DFT results

Cr2O3 [Immm], (010) face, 5.8 Å thick film | PBEsol+U (remark: not the ground state) | ionization energy 4.55 eV
Sr2Au4ZnSi3 [C222], Sn substituting for Si (5-fold site), 1 in 9 | HSE06 hybrid DFT | density of states within about 0.4 eV of the Fermi level 0.322 states/eV per atom
Co2AlSi2 [P-3m1], Zn_Al, sublattice concentration 1/9 | DFT (PBEsol) | density of states within about 0.4 eV of the Fermi level 0.368 states/eV per atom
RbKZnGe [Amm2] | SevenNet-0+D3(BJ) (machine-learned potential) | shear modulus (Hill average) 6.43 GPa | Young's modulus (Hill average) 16.68 GPa | Poisson's ratio (Hill average) 0.297 | longitudinal speed of sound in a polycrystal 2.536 km/s | transverse speed of sound in a polycrystal 1.362 km/s | elastic Debye temperature 143.5 K
TiAl7 [Fm-3m], neutral Ti_Al (next to 10 Al and 2 Ti), 32 atoms per supercell | r2SCAN meta-GGA | density of states within about 0.4 eV of the Fermi level 0.538 states/eV per atom
YbBr2 [Pbcn], (001) face, 10.8 Å thick film | HSE06 hybrid DFT | electron affinity 2.64 eV
PtPd6Au2 [C2/m], (100) surface, 4.2 Å film | DFT-LDA | theoretical band gap 0.00 eV
CsNa2F3 [Immm], (010) surface, 4.6 Å film | HSE06 hybrid DFT | ionization energy 7.76 eV
Sr2PtIn6 [P-3m1], (10-10) surface, 11.2 Å film | HSE06 hybrid DFT (remark: doubtful: it includes the strain energy of another functional's geometry) | surface energy 0.49 J/m²
Hf3Zr3MnSn2 [P31m], neutral Mn_Zr, 27 atoms per supercell, pure elements as reference | PET-OMat-S (machine-learned potential) | formation energy 1.36 eV
La2RuN3 [Immm], neutral Vac_N (next to 2 Ru), 30 atoms per supercell, pure elements as reference | r²SCAN+SOC (remark: doubtful: it includes the strain energy of another functional's geometry) | formation energy 1.43 eV
double perovskite Ca2NiWO6, (010) face, 11.0 Å thick film | DFT (PBEsol) | magnetic moment 0.20 μB per atom
La6IrCoPt2 [R3], Ca_La (site 2 of 2), sublattice concentration 1/24 | r2SCAN meta-GGA | lattice constant a 7.252 Å | lattice constant c 19.97 Å | mean distance from the doped site to its 4 nearest neighbours 2.971 Å | change in volume per atom -0.540 %
WAl12 [Im-3], Ti substituting for Al, 4.17% Ti | r²SCAN+SOC | density of states within about 0.4 eV of the Fermi level 0.369 states/eV per atom
Cs3Al2GaBi3H3 [R3] | HISS+SOC | theoretical band gap 0.56 eV
Ta2NbRu [Fm-3m], neutral Vac_Ru, 32 atoms per supercell | r2SCAN meta-GGA | mean outward shift of the defect site's first shell of neighbours -0.005 Å | largest shift of a host atom 0.009 Å
CoPd2Ni4 [R3m], (11-20) face, 5.1 Å thick film | SevenNet-l3i5 (machine-learned potential) | surface energy 1.82 J/m²
orthorhombic LaGaO3 [Pnma], Hg_Ga, sublattice concentration 1/8 | HSE06 hybrid DFT | lattice constant a 5.633 Å | lattice constant b 7.836 Å | lattice constant c 5.554 Å | mean distance from the doped site to its 6 nearest neighbours 2.190 Å | change in volume per atom 3.952 %
TiAuAl [P-6m2] | OFR2 (remark: doubtful: it includes the strain energy of another functional's geometry) | formation energy -0.48 eV per atom
AgSnCl3 [R-3], (0001) surface, 12.0 Å film | HSE12s | ionization energy 7.45 eV
YRh3Cu2 [P6/mmm] | r2SCAN meta-GGA | density of states within about 0.4 eV of the Fermi level 0.886 states/eV per atom
Mg2Mo4NiRh5 [I4/mmm] | DFT (PBEsol) | formation energy -0.22 eV per atom
Mg4SeTe3 [R3m], (11-20) surface, 8.9 Å film | HSE06 hybrid DFT | electron affinity 3.07 eV
ScRuPtSn [I-4m2], neutral Sc_Sn, 32 atoms per supercell, pure elements as reference | rev-vdW-DF2 (remark: doubtful: it includes the strain energy of another functional's geometry) | formation energy -1.38 eV